{"formula": "MgGeAs2", "sg": "#122", "xc": "PBEsol", "median energy of the optical transitions [eV]": 3.322}
{"formula": "SrBi2TiO6", "sg": "R3", "case": "at 6 GPa", "xc": "r2SCAN", "volume [Å³/atom]": 14.0}
{"formula": "CrN", "sg": "#186", "xc": "LDA", "density of states within about 0.4 eV of the Fermi level [states/eV per atom]": 0.646}
{"formula": "PdTe", "sg": "Fm-3m", "case": "+1.5% biaxial strain in the (001) plane", "xc": "PET-OMat-S (machine-learned potential)", "energy relative to the unstrained cell [meV/atom]": 6.047, "mean in-plane stress, positive in tension [GPa]": 2.703}
{"formula": "NpH2", "sg": "Fm-3m", "case": "+2.4% biaxial strain in the (001) plane", "xc": "HSE06", "remark": "not the ground state", "net magnetic moment [μB/atom]": 1.20}
{"formula": "AgInSe2", "sg": "#84", "case": "-1% uniaxial strain along [100]", "xc": "PBEsol", "remark": "doubtful", "hole mass (harmonic mean over directions) [m_e]": 0.750}
{"formula": "1T-SiTe2", "sg": "P-3m1", "case": "-1.2% uniaxial strain along [1-100]", "xc": "r2SCAN+D3(BJ)", "mean transverse strain [%]": 0.469}
{"formula": "C5H4N2O3Se2", "sg": "P-1", "xc": "rVV10", "formation energy [eV/atom]": -0.37}
{"formula": "TiVIr6", "sg": "P-6m2", "xc": "r2SCAN", "density [g/cm³]": 18.51, "mean distance to the nearest neighbour [Å]": 2.691, "lattice constant a [Å]": 5.446, "lattice constant c [Å]": 4.374, "mean distance from the V site to its 12 nearest neighbours [Å]": 2.705}
{"formula": "SnC", "sg": "P-4m2", "xc": "LAK", "volume [Å³/atom]": 19.1}
{"formula": "MnRu4Pb3", "sg": "#139", "xc": "PBEsol+DMFT", "calculated band gap [eV]": 0.00}
{"formula": "CaMn2O8", "sg": "P-3m1", "xc": "rVV10", "volume [Å³/atom]": 14.5}
{"formula": "ScZr5", "sg": "#8", "case": "at 1 GPa", "xc": "r2SCAN", "density of states within about 0.2 eV of the Fermi level [states/eV per atom]": 0.708}
{"formula": "Ba4SbTe2I", "sg": "Cmme", "xc": "r2SCAN", "remark": "doubtful", "hole mass (harmonic mean over directions) [m_e]": 0.461}
{"formula": "Ga5N4P", "sg": "#119", "xc": "MACE-MPA-0 (machine-learned potential)", "shear modulus (Hill average) [GPa]": 60.22, "Young's modulus (Hill average) [GPa]": 153.0, "elastic constant C11 [GPa]": 202.4, "elastic constant C12 [GPa]": 32.65, "elastic constant C13 [GPa]": 88.16, "elastic constant C33 [GPa]": 183.2}
{"formula": "TiNb2Mo3", "sg": "#65", "case": "+1.5% biaxial strain in the (010) plane", "xc": "BEEF-vdW", "volume [Å³/atom]": 16.8}
{"formula": "ZnSiO3", "sg": "#155", "case": "-1.5% biaxial strain in the (0001) plane, other dimensions held", "xc": "HSE06@PBE", "calculated band gap [eV]": 5.60}
{"formula": "H3Se2", "sg": "#1", "xc": "r2SCAN+D3(BJ)", "shear modulus (Hill average) [GPa]": 5.83, "Young's modulus (Hill average) [GPa]": 14.55, "Poisson's ratio (Hill average)": 0.249}
{"formula": "GeTe2", "sg": "I-42d", "xc": "HSE06", "calculated smallest direct gap [eV]": 0.755}
{"formula": "SrB2S4", "sg": "#66", "xc": "rSCAN", "remark": "doubtful", "hole mass (harmonic mean over directions) [m_e]": 0.689}
{"formula": "SrCuMnGe2", "sg": "I-4m2", "xc": "MACE-MPA-0 (machine-learned potential)", "remark": "without LO-TO splitting", "highest zone-center phonon frequency [cm-1]": 202}
{"formula": "CaPb2S3", "sg": "I4/mmm", "xc": "HSE06", "calculated band gap [eV]": 1.54}
{"formula": "HfNbZn6", "sg": "#123", "xc": "r2SCAN+rVV10", "volume [Å³/atom]": 15.2}
{"formula": "XeF4", "sg": "I4/m", "xc": "GW (G0W0@PBEsol)", "calculated smallest direct gap [eV]": 7.505}